First-principles data

- B-for-Si substitution at the (101) twin interface in TiSi₂ with the C54 structure, Si site, 1.1 Å from GB plane, Γ = 1/(0.80 nm²), axes a < b < c: DFT-r2SCAN (remark: not checked against measurements; the solute relaxes over 1 Å off that site) segregation energy from a substitutional site in bulk TiSi2 (negative if bound) -0.27 eV